{"compound": "rhombohedral silver bismuth diselenide", "space_group": "R3̄m, No. 166", "method": "r2SCAN", "electric field gradient (EFG) V_zz at silver nuclei [×10²¹ V/m²]": 0.73, "silver electric field gradient (EFG) asymmetry parameter": 0.00, "electric field gradient (EFG) V_zz at bismuth nuclei [×10²¹ V/m²]": 0.98, "bismuth electric field gradient (EFG) asymmetry parameter": 0.00, "magnitude of C_Q(Bi) [MHz]": 9.98, "highest NQR transition frequency for Bi [MHz]": 1.66}
{"compound": "Bi₂Gd₂O₇", "space_group": "Fd3̄m, No. 227", "method": "r2SCAN", "electric field gradient (EFG) V_zz at gadolinium nuclei [×10²¹ V/m²]": -12.2, "gadolinium electric field gradient (EFG) asymmetry parameter": 0.00, "magnitude of C_Q(Gd) [MHz]": 376, "highest NQR transition frequency for Gd [MHz]": 188, "electric field gradient (EFG) V_zz at bismuth nuclei [×10²¹ V/m²]": 22.8, "bismuth electric field gradient (EFG) asymmetry parameter": 0.00}
{"compound": "TaCu₂RbSe₄", "space_group": "Ama2, No. 40", "method": "r²SCAN+rVV10", "electric field gradient (EFG) V_zz at rubidium nuclei [×10²¹ V/m²]": -1.29, "rubidium electric field gradient (EFG) asymmetry parameter": 0.22, "magnitude of C_Q(Rb) [MHz]": 4.17, "highest NQR transition frequency for Rb [MHz]": 2.10, "electric field gradient (EFG) V_zz at tantalum nuclei [×10²¹ V/m²]": -6.17, "tantalum electric field gradient (EFG) asymmetry parameter": 0.14}
{"compound": "Na2MgPaS4", "space_group": "P2/m", "method": "r2SCAN", "electric field gradient (EFG) V_zz at magnesium nuclei [×10²¹ V/m²]": 0.37, "magnesium electric field gradient (EFG) asymmetry parameter": 0.48, "magnitude of C_Q(Mg) [MHz]": 1.80, "highest NQR transition frequency for Mg [MHz]": 0.518}
{"compound": "KRa2ReO6", "space_group": "P21/c", "method": "r2SCAN", "electric field gradient (EFG) V_zz at potassium nuclei [×10²¹ V/m²]": -0.84, "potassium electric field gradient (EFG) asymmetry parameter": 0.80, "magnitude of C_Q(K) [MHz]": 1.23, "highest NQR transition frequency for K [MHz]": 0.675, "electric field gradient (EFG) V_zz at radium nuclei [×10²¹ V/m²]": -12.7, "radium electric field gradient (EFG) asymmetry parameter": 0.36}
{"compound": "Ru₂O₅", "space_group": "C2/m, No. 12", "method": "r2SCAN", "electric field gradient (EFG) V_zz at ruthenium nuclei [×10²¹ V/m²]": 7.96, "ruthenium electric field gradient (EFG) asymmetry parameter": 0.90, "magnitude of C_Q(Ru) [MHz]": 88.6, "highest NQR transition frequency for Ru [MHz]": 23.8}
{"compound": "C₂₄H₁₆N₂", "space_group": "Cm, No. 8", "method": "r²SCAN+rVV10", "electric field gradient (EFG) V_zz at nitrogen nuclei [×10²¹ V/m²]": -9.70, "nitrogen electric field gradient (EFG) asymmetry parameter": 0.24, "magnitude of C_Q(N) [MHz]": 4.79, "highest NQR transition frequency for N [MHz]": 3.88}
{"compound": "CaSnO3", "space_group": "R-3", "method": "r2SCAN", "electric field gradient (EFG) V_zz at calcium nuclei [×10²¹ V/m²]": 0.80, "calcium electric field gradient (EFG) asymmetry parameter": 0.00, "magnitude of C_Q(Ca) [MHz]": 0.788, "highest NQR transition frequency for Ca [MHz]": 0.169, "electric field gradient (EFG) V_zz at tin nuclei [×10²¹ V/m²]": 3.14, "tin electric field gradient (EFG) asymmetry parameter": 0.00}
{"compound": "K2CeSc2S6", "space_group": "C2/m", "method": "r²SCAN+rVV10", "electric field gradient (EFG) V_zz at potassium nuclei [×10²¹ V/m²]": -2.05, "potassium electric field gradient (EFG) asymmetry parameter": 0.03, "magnitude of C_Q(K) [MHz]": 2.99, "highest NQR transition frequency for K [MHz]": 1.50, "electric field gradient (EFG) V_zz at cerium nuclei [×10²¹ V/m²]": 8.07, "cerium electric field gradient (EFG) asymmetry parameter": 0.01}
{"compound": "SnAu₄Mg₅", "space_group": "P4/mmm, No. 123", "method": "r2SCAN", "electric field gradient (EFG) V_zz at tin nuclei [×10²¹ V/m²]": -6.02, "tin electric field gradient (EFG) asymmetry parameter": 0.00}
{"compound": "NiBaNaH₃", "space_group": "P6₃/mmc, No. 194", "method": "r2SCAN", "electric field gradient (EFG) V_zz at sodium nuclei [×10²¹ V/m²]": 0.37, "sodium electric field gradient (EFG) asymmetry parameter": 0.00, "magnitude of C_Q(Na) [MHz]": 0.936, "highest NQR transition frequency for Na [MHz]": 0.468, "electric field gradient (EFG) V_zz at barium nuclei [×10²¹ V/m²]": 15.0, "barium electric field gradient (EFG) asymmetry parameter": 0.00}
{"compound": "Fe₉Zr₂Hf", "space_group": "R3̄m, No. 166", "method": "r2SCAN", "electric field gradient (EFG) V_zz at hafnium nuclei [×10²¹ V/m²]": 17.0, "hafnium electric field gradient (EFG) asymmetry parameter": 0.00, "magnitude of C_Q(Hf) [MHz]": 1385, "highest NQR transition frequency for Hf [MHz]": 297, "electric field gradient (EFG) V_zz at zirconium nuclei [×10²¹ V/m²]": 1.37, "zirconium electric field gradient (EFG) asymmetry parameter": 0.00}
{"compound": "FeRb₂Te₃O₁₂", "space_group": "R3̄m, No. 166", "method": "r2SCAN", "electric field gradient (EFG) V_zz at tellurium nuclei [×10²¹ V/m²]": -22.7, "tellurium electric field gradient (EFG) asymmetry parameter": 0.27}
{"compound": "Mo₂GaRbO₈", "space_group": "P3̄m1, No. 164", "method": "r2SCAN", "electric field gradient (EFG) V_zz at rubidium nuclei [×10²¹ V/m²]": -4.33, "rubidium electric field gradient (EFG) asymmetry parameter": 0.00, "magnitude of C_Q(Rb) [MHz]": 14.0, "highest NQR transition frequency for Rb [MHz]": 6.99, "electric field gradient (EFG) V_zz at gallium nuclei [×10²¹ V/m²]": -0.41, "gallium electric field gradient (EFG) asymmetry parameter": 0.00}
{"compound": "ZrSe", "space_group": "Pnma, No. 62", "method": "r2SCAN", "electric field gradient (EFG) V_zz at zirconium nuclei [×10²¹ V/m²]": -1.22, "zirconium electric field gradient (EFG) asymmetry parameter": 0.67, "magnitude of C_Q(Zr) [MHz]": 5.19, "highest NQR transition frequency for Zr [MHz]": 1.45, "electric field gradient (EFG) V_zz at selenium nuclei [×10²¹ V/m²]": 3.91, "selenium electric field gradient (EFG) asymmetry parameter": 0.42}
{"compound": "ZnZr₄C₂", "space_group": "Cmcm, No. 63", "method": "r2SCAN", "electric field gradient (EFG) V_zz at zinc nuclei [×10²¹ V/m²]": -2.66, "zinc electric field gradient (EFG) asymmetry parameter": 0.60, "magnitude of C_Q(Zn) [MHz]": 7.84, "highest NQR transition frequency for Zn [MHz]": 2.22, "electric field gradient (EFG) V_zz at carbon nuclei [×10²¹ V/m²]": 0.31, "carbon electric field gradient (EFG) asymmetry parameter": 0.68}
{"compound": "AuDyGe", "space_group": "P6₃mc, No. 186", "method": "r2SCAN", "electric field gradient (EFG) V_zz at germanium nuclei [×10²¹ V/m²]": 3.71, "germanium electric field gradient (EFG) asymmetry parameter": 0.00, "magnitude of C_Q(Ge) [MHz]": 17.6, "highest NQR transition frequency for Ge [MHz]": 2.93}
{"compound": "FrInSe₂O₈", "space_group": "P3̄, No. 147", "method": "r2SCAN", "electric field gradient (EFG) V_zz at selenium nuclei [×10²¹ V/m²]": -6.17, "selenium electric field gradient (EFG) asymmetry parameter": 0.00}
{"compound": "Sn₂In₃Mg₃", "space_group": "Pmmm, No. 47", "method": "r2SCAN", "electric field gradient (EFG) V_zz at tin nuclei [×10²¹ V/m²]": -5.81, "tin electric field gradient (EFG) asymmetry parameter": 0.59}
{"compound": "InRhAu₂", "space_group": "I4̄m2, No. 119", "method": "r2SCAN", "electric field gradient (EFG) V_zz at rhodium nuclei [×10²¹ V/m²]": 2.40, "rhodium electric field gradient (EFG) asymmetry parameter": 0.00, "electric field gradient (EFG) V_zz at indium nuclei [×10²¹ V/m²]": -4.73, "indium electric field gradient (EFG) asymmetry parameter": 0.00, "magnitude of C_Q(In) [MHz]": 88.4, "highest NQR transition frequency for In [MHz]": 14.7}
{"compound": "MnK₂P₂S₇", "space_group": "P1̄, No. 2", "method": "r²SCAN+rVV10", "electric field gradient (EFG) V_zz at manganese nuclei [×10²¹ V/m²]": 1.16, "manganese electric field gradient (EFG) asymmetry parameter": 0.96, "magnitude of C_Q(Mn) [MHz]": 9.28, "highest NQR transition frequency for Mn [MHz]": 2.47}
{"compound": "AcRbTe₄", "space_group": "P4/nbm, No. 125", "method": "r²SCAN+rVV10", "electric field gradient (EFG) V_zz at tellurium nuclei [×10²¹ V/m²]": 75.8, "tellurium electric field gradient (EFG) asymmetry parameter": 0.09}
{"compound": "MgPbI₄", "space_group": "C2/m, No. 12", "method": "r²SCAN+rVV10", "electric field gradient (EFG) V_zz at lead nuclei [×10²¹ V/m²]": 3.88, "lead electric field gradient (EFG) asymmetry parameter": 0.94, "electric field gradient (EFG) V_zz at magnesium nuclei [×10²¹ V/m²]": -0.26, "magnesium electric field gradient (EFG) asymmetry parameter": 0.65, "magnitude of C_Q(Mg) [MHz]": 1.27, "highest NQR transition frequency for Mg [MHz]": 0.357}
{"compound": "Na2ScMoO4", "space_group": "P2/m", "method": "r²SCAN+U", "electric field gradient (EFG) V_zz at scandium nuclei [×10²¹ V/m²]": 1.90, "scandium electric field gradient (EFG) asymmetry parameter": 0.38, "magnitude of C_Q(Sc) [MHz]": 10.1, "highest NQR transition frequency for Sc [MHz]": 2.13, "electric field gradient (EFG) V_zz at molybdenum nuclei [×10²¹ V/m²]": -1.45, "molybdenum electric field gradient (EFG) asymmetry parameter": 0.87}
{"compound": "Ni4InSb", "space_group": "Cmcm", "method": "r2SCAN", "electric field gradient (EFG) V_zz at indium nuclei [×10²¹ V/m²]": -13.7, "indium electric field gradient (EFG) asymmetry parameter": 0.24, "magnitude of C_Q(In) [MHz]": 256, "highest NQR transition frequency for In [MHz]": 42.4, "electric field gradient (EFG) V_zz at antimony nuclei [×10²¹ V/m²]": 6.28, "antimony electric field gradient (EFG) asymmetry parameter": 0.59}
{"compound": "lithium metahafnate", "space_group": "C2/c, No. 15", "method": "r2SCAN", "electric field gradient (EFG) V_zz at hafnium nuclei [×10²¹ V/m²]": -5.77, "hafnium electric field gradient (EFG) asymmetry parameter": 0.05, "magnitude of C_Q(Hf) [MHz]": 471, "highest NQR transition frequency for Hf [MHz]": 101}
{"compound": "PbNaClF₂", "space_group": "Cmcm, No. 63", "method": "r2SCAN", "electric field gradient (EFG) V_zz at sodium nuclei [×10²¹ V/m²]": 1.21, "sodium electric field gradient (EFG) asymmetry parameter": 0.17, "magnitude of C_Q(Na) [MHz]": 3.05, "highest NQR transition frequency for Na [MHz]": 1.53, "electric field gradient (EFG) V_zz at lead nuclei [×10²¹ V/m²]": -7.87, "lead electric field gradient (EFG) asymmetry parameter": 0.10}
{"compound": "BiInSeS2", "space_group": "P21/m", "method": "r²SCAN+rVV10", "electric field gradient (EFG) V_zz at bismuth nuclei [×10²¹ V/m²]": 25.6, "bismuth electric field gradient (EFG) asymmetry parameter": 0.59, "magnitude of C_Q(Bi) [MHz]": 261, "highest NQR transition frequency for Bi [MHz]": 42.2, "electric field gradient (EFG) V_zz at indium nuclei [×10²¹ V/m²]": -16.6, "indium electric field gradient (EFG) asymmetry parameter": 0.06}
{"compound": "Ga₃RuY₂", "space_group": "P6₃/mmc, No. 194", "method": "r2SCAN", "electric field gradient (EFG) V_zz at gallium nuclei [×10²¹ V/m²]": -8.93, "gallium electric field gradient (EFG) asymmetry parameter": 0.15, "magnitude of C_Q(Ga) [MHz]": 36.9, "highest NQR transition frequency for Ga [MHz]": 18.5}
{"compound": "PuBiSr₂O₆", "space_group": "C2/m, No. 12", "method": "r²SCAN+U", "electric field gradient (EFG) V_zz at strontium nuclei [×10²¹ V/m²]": -6.17, "strontium electric field gradient (EFG) asymmetry parameter": 0.65, "magnitude of C_Q(Sr) [MHz]": 45.5, "highest NQR transition frequency for Sr [MHz]": 7.32, "electric field gradient (EFG) V_zz at bismuth nuclei [×10²¹ V/m²]": -4.05, "bismuth electric field gradient (EFG) asymmetry parameter": 0.70}
{"compound": "Na3Mn2US6", "space_group": "C2/m", "method": "r2SCAN", "electric field gradient (EFG) V_zz at manganese nuclei [×10²¹ V/m²]": 0.78, "manganese electric field gradient (EFG) asymmetry parameter": 0.01, "magnitude of C_Q(Mn) [MHz]": 6.20, "highest NQR transition frequency for Mn [MHz]": 1.86}
{"compound": "Y4AgSe2S", "space_group": "P2/m", "method": "r2SCAN", "electric field gradient (EFG) V_zz at silver nuclei [×10²¹ V/m²]": -7.52, "silver electric field gradient (EFG) asymmetry parameter": 0.75, "electric field gradient (EFG) V_zz at sulfur nuclei [×10²¹ V/m²]": -1.34, "sulfur electric field gradient (EFG) asymmetry parameter": 0.86, "magnitude of C_Q(S) [MHz]": 2.25, "highest NQR transition frequency for S [MHz]": 1.26}